Within transition-state theory on r²SCAN+rVV10, the reaction O-[C4H12NSi]* + Zr(NMe2)4 → O-Zr(NMe2)3* + [C4H12NSi]NMe2 (Zr(NMe2)4 = tetrakis(dimethylamido)zirconium) at a full inhibitor layer of bis(dimethylamino)dimethylsilane (bound by SiMe2(NMe2)2 + H* → SiC4H12N* + C2H7N; 2.1 per nm²) on amorphous SiO2 with 4.1×10¹⁴ OH/cm² (1.45 nm² cell, gas at 10 Pa) (remark: not checked against measurements; an unconfirmed saddle; one patch of a glass that a learned potential made; the slab has a lower form; with estimated vibrations) is found to have a log10 of the attempt frequency for reaction from the adsorbed state in s⁻¹ at 250 °C of 10.0 and a log10[k(250 °C)/s⁻¹] for the adsorbed precursor state reacting of -8.3. The reaction [C5H14NSi]* + Ta(NtBu)(NMe2)3 → NMe2* + [C5H14NSi]Ta(NtBu)(NMe2)2* (Ta(NtBu)(NMe2)3 = (tert-butylimido)tris(dimethylamido)tantalum) at a full inhibitor layer of (dimethylamino)trimethylsilane (bound by SiMe3(NMe2) → SiC5H14N* + ½ H2; 1.9 per nm²) on bare (0001) face of ruthenium (1.57 nm² cell, gas at 10 Pa) was studied in transition-state theory on r²SCAN+rVV10 (remark: not checked against measurements; from a constrained structure, not a true saddle; with estimated vibrations), where its log10 of the attempt frequency for reaction from the adsorbed state in s⁻¹ at 250 °C equals 9.3 and its log10[k(250 °C)/s⁻¹] for the adsorbed precursor state reacting equals -15.6.